Simulation summary

crystal; symmetry; system; functional; remark; result
Nb3V2C2N3; P3m1, No. 156; neutral N vacancy defect (Va_N) (next to 6 Nb), 40-atom host supercell; DFT (r2SCAN); -; density of states within about 0.4 eV of the Fermi energy 0.484 states/eV per atom
YPt6Ga; P4/mmm, No. 123; substitutional Li impurity at the Ga site (LiGa), on 1 of 4 sublattice sites; r2SCAN+SOC; -; density of states within about 0.4 eV of the Fermi energy 0.636 states/eV per atom
Ti2AlC MAX phase; P63/mmc; Se substituting for C, 1 in 8; AM05; -; density of states within about 0.4 eV of the Fermi energy 0.455 states/eV per atom
Mo3WSi4Ge4; Immm, No. 71; -; DFT (r2SCAN); -; "density of states within about 0.4 eV of the Fermi energy 0.143 states/eV per atom; E_mix (ref. MoSiGe and WSiGe, both Cmmm) 0.190 meV per atom"
Rb4Fe2S5; P-1, No. 2; neutral Rb vacancy defect (VRb) (next to 6 S), 44-atom host supercell; WC; not the ground state; "density of states within about 0.4 eV of the Fermi energy 0.460 states/eV per atom; spin polarization ratio near the Fermi energy 23.83 %; net spin magnetization integrated over the cell 23.23 μB; highest spin magnetic moment among all atomic sites 2.988 μB"
Ti2Ru4PtAl3; R3m, No. 160; neutral Pt-on-Ru antisite (PtRu) (site 2 of 4), 30-atom host supercell; hybrid DFT (HSE06); -; density of states within about 0.4 eV of the Fermi energy 0.163 states/eV per atom
Nb5Ru6Pd; Immm, No. 71; -; HSEsol; -; density of states within about 0.4 eV of the Fermi energy 0.475 states/eV per atom
CaMg2Cu2; C2/m; -; DFT (r2SCAN); -; density of states within about 0.4 eV of the Fermi energy 0.428 states/eV per atom
Ta2Cr; I4/mmm, No. 139; substitutional Sb impurity at the Cr site (SbCr), on 1 of 9 sublattice sites; DFT (r2SCAN); -; density of states within about 0.4 eV of the Fermi energy 0.835 states/eV per atom
V6Al2C; Immm, No. 71; neutral Al vacancy defect (Va_Al), 36-atom host supercell; hybrid DFT (HSE06); -; density of states within about 0.4 eV of the Fermi energy 0.409 states/eV per atom
Ba2S; P4/nmm; -; WC; -; density of states within about 0.4 eV of the Fermi energy 0.646 states/eV per atom
KBaTa2O6; I4/mmm, No. 139; -; DFT (r2SCAN); -; density of states within about 0.4 eV of the Fermi energy 0.174 states/eV per atom
NpTe; Fm-3m; I substituting for Te, 1 in 16; DFT (r2SCAN); -; "density of states within about 0.4 eV of the Fermi energy 1.484 states/eV per atom; spin polarization ratio near the Fermi energy 70.82 %; net spin magnetization integrated over the cell 71.05 μB; highest spin magnetic moment among all atomic sites 4.185 μB"
Ba3ScNb2O9; P-3m1, No. 164; -; MS-PBEl; -; density of states within about 0.4 eV of the Fermi energy 0.214 states/eV per atom
Hf2Zr4CN5; Pmmm, No. 47; substitutional As impurity at the N site (AsN) (site 1 of 3), on 1 of 20 sublattice sites; DFT (PBEsol); -; density of states within about 0.4 eV of the Fermi energy 0.310 states/eV per atom
VIr8; I4/mmm; neutral V-on-Ir antisite (next to 11 Ir and 1 V), 27-atom cell; hybrid DFT (HSE06); -; density of states within about 0.4 eV of the Fermi energy 0.722 states/eV per atom